DFT results

tetragonal ordered Mg₀.₅Zn₀.₅S in #115, magnesium-site indium (In_Mg), 1 in 8 by r²SCAN+D3(BJ)-ATM => total spin moment per cell 0.926 Bohr magnetons, max. atomic spin moment m_s 0.235 Bohr magnetons
tetragonal Fe₂B, boron-site aluminum (Al_B), 1 in 8 by mBEEF (remark: doubtful) => total spin moment per cell 37.5 Bohr magnetons
Mg3CdSn2O8 in Imm2, N substituting for O (next to 1 Cd, 2 Mg and 1 Sn), 1 in 16 by PBEsol+D3 => total spin moment per cell 1 Bohr magnetons, max. atomic spin moment m_s 0.778 Bohr magnetons
monoclinic Ta₂Zn₃O₈ in #15, zinc-site gold (Au_Zn) (site 2 of 2), 1 in 6 by LDA => total spin moment per cell 0.995 Bohr magnetons, max. atomic spin moment m_s 0.432 Bohr magnetons
GaAl4B3N8 in Cm, neutral N vacancy (site 2 of 8), 32-atom cell by r²SCAN+D4 => total spin moment per cell 1 Bohr magnetons, max. atomic spin moment m_s 0.145 Bohr magnetons
ilmenite NbLiO₃, niobium-site iridium (Ir_Nb), 1 in 8 by r²SCAN+rVV10 => total spin moment per cell 2 Bohr magnetons, max. atomic spin moment m_s 0.949 Bohr magnetons
KHgTlTe in F-43m, Bi substituting for Te, 1 in 8 by TASK => total spin moment per cell 0.978 Bohr magnetons, max. atomic spin moment m_s 0.330 Bohr magnetons
tetragonal PtIr₆Fe in #123, neutral platinum vacancy (V_Pt), 32-atom cell by TM (remark: doubtful) => total spin moment per cell 10.37 Bohr magnetons
rhombohedral ordered Sc₀.₄Ga₀.₂Al₀.₄N in #160, neutral scandium vacancy (V_Sc) (site 2 of 2), 40-atom cell by r²SCAN-L (remark: doubtful: the moment doesn't fit the electron count, so bands are partly filled on this k-mesh) => total spin moment per cell 1.997 Bohr magnetons, max. atomic spin moment m_s 0.237 Bohr magnetons
orthorhombic CaAs₂ in #62, arsenic-site germanium (Ge_As) (7-fold site), 1 in 16 by HSE06 (remark: doubtful) => total spin moment per cell 0.000 Bohr magnetons, max. atomic spin moment m_s 0.000 Bohr magnetons
tetragonal NpSi₃ in #123, neptunium-site hafnium (Hf_Np), 1 in 8 by PBEsol (remark: doubtful) => total spin moment per cell 2.513 Bohr magnetons
rhombohedral BiCr₄Se₈ in #166, neutral selenium vacancy (V_Se) (site 1 of 2), 26-atom cell by HSE06 => total spin moment per cell 24.01 Bohr magnetons, max. atomic spin moment m_s 3.269 Bohr magnetons